## K₂NbF₇ (potassium niobium fluoride) in No. 14
DFT-r2SCAN results
average on-site IFC (K): 44 N/m
average on-site IFC (Nb): 688 N/m
average on-site IFC (F): 136 N/m